First-principles data

GeMoCSn (P-4m2) was studied in hybrid DFT (HSE06), where its density of electronic states g(E) within roughly 0.2 eV on either side of the Fermi level equals 0.342 states/eV per atom. Within DFT-PBEsol, TaRh2B4 (Immm) (+0.75% uniaxial strain along [001]) is found to have a density of electronic states g(E) within roughly 0.2 eV on either side of the Fermi level of 0.219 states/eV per atom, an E<sub>strained</sub> − E<sub>unstrained</sub> of 0.732 meV per atom and a uniaxial stress (tension positive) of 3.376 GPa. InCu<sub>2</sub>Sn<sub>3</sub> (P-6m2) was studied in HSE03, where its density of electronic states g(E) within roughly 0.2 eV on either side of the Fermi level equals 0.419 states/eV per atom. Within rSCAN, PtB<sub>2</sub> (Pmmn) is found to have a density of electronic states g(E) within roughly 0.2 eV on either side of the Fermi level of 0.298 states/eV per atom. NbAu (Pmma) (on the lattice of NbPt) was studied in DFT-PBEsol, where its density of electronic states g(E) within roughly 0.2 eV on either side of the Fermi level equals 0.694 states/eV per atom. WTi<sub>3</sub> (Immm) was studied in AM05, where its density of electronic states g(E) within roughly 0.2 eV on either side of the Fermi level equals 1.448 states/eV per atom and its ⟨v<sub>F</sub>⟩ equals 2.702 10⁵ m/s. FeS (P4/nmm) (uniaxial [100] strain of +2%, laterally clamped) was studied in r²SCAN+D3(BJ), where its density of electronic states g(E) within roughly 0.2 eV on either side of the Fermi level equals 0.444 states/eV per atom, its ⟨v<sub>F</sub>⟩ equals 3.545 10⁵ m/s, its E<sub>strained</sub> − E<sub>unstrained</sub> equals 3.254 meV per atom and its uniaxial stress (tension positive) equals 3.371 GPa. Within rSCAN, BaSi<sub>2</sub> (P6/mmm) is found to have a density of electronic states g(E) within roughly 0.2 eV on either side of the Fermi level of 0.593 states/eV per atom and a ⟨v<sub>F</sub>⟩ of 5.891 10⁵ m/s. MoV (P4/nmm) was studied in hybrid DFT (HSE06), where its density of electronic states g(E) within roughly 0.2 eV on either side of the Fermi level equals 0.650 states/eV per atom and its ⟨v<sub>F</sub>⟩ equals 6.120 10⁵ m/s. Within hybrid DFT (HSE06), PtNb<sub>5</sub> (Cmmm) is found to have a density of electronic states g(E) within roughly 0.2 eV on either side of the Fermi level of 0.610 states/eV per atom. Co3GeAl2 (P4/mmm) was studied in DFT-PBEsol, where its density of electronic states g(E) within roughly 0.2 eV on either side of the Fermi level equals 0.486 states/eV per atom, its spin polarization near the Fermi level equals 39.77 %, its Voigt–Reuss–Hill shear modulus equals 86.89 GPa, its Young's modulus (Voigt–Reuss–Hill average) equals 226.4 GPa, its elastic stiffness c11 equals 269.7 GPa and its elastic stiffness c12 equals 159.0 GPa. Within DFT (LDA), MoTi<sub>2</sub>In (P4/mmm) is found to have a density of electronic states g(E) within roughly 0.2 eV on either side of the Fermi level of 0.732 states/eV per atom and a ⟨v<sub>F</sub>⟩ of 3.158 10⁵ m/s. Within DFT-PBEsol, Nb<sub>3</sub>Ta<sub>2</sub>Zr (P4/mmm) is found to have a density of electronic states g(E) within roughly 0.2 eV on either side of the Fermi level of 1.528 states/eV per atom, a Voigt–Reuss–Hill shear modulus of 38.87 GPa, a Young's modulus (Voigt–Reuss–Hill average) of 108.0 GPa, an elastic stiffness c11 of 238.5 GPa, an elastic stiffness c12 of 120.5 GPa and an elastic stiffness c13 of 130.5 GPa. AgTeF<sub>6</sub> (Fm-3m) (under biaxial strain of +2.4% in the (111) plane) was studied in r²SCAN+rVV10, where its density of electronic states g(E) within roughly 0.2 eV on either side of the Fermi level equals 0.177 states/eV per atom. Within HISS, WHf<sub>5</sub> (P4/mmm) is found to have a density of electronic states g(E) within roughly 0.2 eV on either side of the Fermi level of 1.027 states/eV per atom, a Voigt–Reuss–Hill shear modulus of 50.99 GPa, a Young's modulus (Voigt–Reuss–Hill average) of 133.7 GPa, an elastic stiffness c11 of 206.1 GPa, an elastic stiffness c12 of 65.24 GPa and an elastic stiffness c13 of 97.76 GPa. AgCu2Sn2 (P-6m2) was studied in DFT-PBEsol, where its density of electronic states g(E) within roughly 0.2 eV on either side of the Fermi level equals 0.363 states/eV per atom. Within vdW-DF3-opt2, GeCu (P6<sub>3</sub>/mmc) is found to have a density of electronic states g(E) within roughly 0.2 eV on either side of the Fermi level of 0.344 states/eV per atom. Nb4B2SnTe (P-6m2) (-1.2% uniaxial strain along [11-20]) was studied in r²SCAN+SOC, where its density of electronic states g(E) within roughly 0.2 eV on either side of the Fermi level equals 0.388 states/eV per atom, its E<sub>strained</sub> − E<sub>unstrained</sub> equals 1.393 meV per atom and its uniaxial stress (tension positive) equals -2.348 GPa. W<sub>2</sub>TaB<sub>6</sub> (R-3m) (-0.5% [11-20] uniaxial strain) was studied in DFT-PBEsol, where its density of electronic states g(E) within roughly 0.2 eV on either side of the Fermi level equals 0.303 states/eV per atom, its E<sub>strained</sub> − E<sub>unstrained</sub> equals 0.328 meV per atom and its uniaxial stress (tension positive) equals -2.505 GPa. ZnTi<sub>2</sub>La (P4/mmm) was studied in DFT-PBEsol (remark: doubtful), where its density of electronic states g(E) within roughly 0.2 eV on either side of the Fermi level equals 0.879 states/eV per atom and its free-carrier plasma energy in the c direction equals 2.546 eV. ordered ScSi<sub>0.5</sub>Ge<sub>0.5</sub> (Amm2) (shear strain of +3.38% between the [010] and [001] directions) was studied in PBEsol+SOC, where its density of electronic states g(E) within roughly 0.2 eV on either side of the Fermi level equals 0.524 states/eV per atom and its ⟨v<sub>F</sub>⟩ equals 4.296 10⁵ m/s. MnTiTe<sub>4</sub> (P-3m1) (P = 2 GPa) was studied in hybrid DFT (HSE06), where its density of electronic states g(E) within roughly 0.2 eV on either side of the Fermi level equals 0.416 states/eV per atom, its spin polarization near the Fermi level equals 71.32 % and its maximum local spin moment equals 3.918 Bohr magnetons. Within optB88-vdW, CuPd<sub>2</sub>Ti (I4/mmm) is found to have a density of electronic states g(E) within roughly 0.2 eV on either side of the Fermi level of 0.520 states/eV per atom and a ⟨v<sub>F</sub>⟩ of 3.893 10⁵ m/s. Within hybrid DFT (HSE06), Al<sub>3</sub>PdIr<sub>2</sub>Ti<sub>3</sub> (P-62m) is found to have a density of electronic states g(E) within roughly 0.2 eV on either side of the Fermi level of 0.141 states/eV per atom, a Voigt–Reuss–Hill shear modulus of 96.47 GPa, a Young's modulus (Voigt–Reuss–Hill average) of 246.9 GPa, an elastic stiffness c11 of 322.3 GPa, an elastic stiffness c12 of 145.0 GPa and an elastic stiffness c13 of 119.0 GPa. Within WC, ordered ZnTe<sub>0.25</sub>Se<sub>0.75</sub> (Pm-3m) is found to have a density of electronic states g(E) within roughly 0.2 eV on either side of the Fermi level of 0.392 states/eV per atom. Within LAK, Ga<sub>2</sub>AgZr (P4/mmm) is found to have a density of electronic states g(E) within roughly 0.2 eV on either side of the Fermi level of 0.326 states/eV per atom and a ⟨v<sub>F</sub>⟩ of 6.914 10⁵ m/s. Within DFT (r2SCAN), AlRuZr<sub>4</sub>C<sub>2</sub> (P-6m2) is found to have a density of electronic states g(E) within roughly 0.2 eV on either side of the Fermi level of 0.597 states/eV per atom. Within DFT (r2SCAN), hcp Zn (initial space group Cmcm) is found to have a density of electronic states g(E) within roughly 0.2 eV on either side of the Fermi level of 0.173 states/eV per atom, a ⟨v<sub>F</sub>⟩ of 15.17 10⁵ m/s, a free-carrier plasma energy averaged over all directions of 9.296 eV, an intraband plasma energy for polarisation parallel to the basal plane of 8.611 eV, a free-carrier plasma energy in the c direction of 10.53 eV and a ρ<sub>0λ</sub> averaged over transport directions of 9.233 10⁻¹⁶ Ω m². When Zn (P63/mmc) is measured, the plasma energy is 10 eV and the plasma energy is 10.01 eV. Sn<sub>2</sub>Si<sub>3</sub>C<sub>3</sub> (Pm) (under biaxial strain of +1% in the (100) plane) was studied in DFT (r2SCAN), where its density of electronic states g(E) within roughly 0.2 eV on either side of the Fermi level equals 0.174 states/eV per atom, its E<sub>strained</sub> − E<sub>unstrained</sub> equals 1.777 meV per atom and its direction-averaged in-plane stress σ<sub>ip</sub> (positive for tension) equals 1.897 GPa. InV<sub>2</sub> (I4/mmm) (under biaxial strain of -1% in the (001) plane) was studied in DFT (LDA), where its density of electronic states g(E) within roughly 0.2 eV on either side of the Fermi level equals 0.680 states/eV per atom, its ⟨v<sub>F</sub>⟩ equals 3.564 10⁵ m/s, its E<sub>strained</sub> − E<sub>unstrained</sub> equals 2.948 meV per atom and its direction-averaged in-plane stress σ<sub>ip</sub> (positive for tension) equals -3.088 GPa. Al<sub>7</sub>Cu<sub>2</sub> (P-31m) was studied in MS2 (remark: doubtful), where its density of electronic states g(E) within roughly 0.2 eV on either side of the Fermi level equals 0.316 states/eV per atom. PtPd (P-6m2) was studied in SOGGA, where its density of electronic states g(E) within roughly 0.2 eV on either side of the Fermi level equals 1.990 states/eV per atom, its ⟨v<sub>F</sub>⟩ equals 2.815 10⁵ m/s, its free-carrier plasma energy averaged over all directions equals 6.488 eV, its intraband plasma energy for polarisation parallel to the basal plane equals 7.134 eV, its free-carrier plasma energy in the c direction equals 4.949 eV and its ρ<sub>0λ</sub> averaged over transport directions equals 4.697 10⁻¹⁶ Ω m².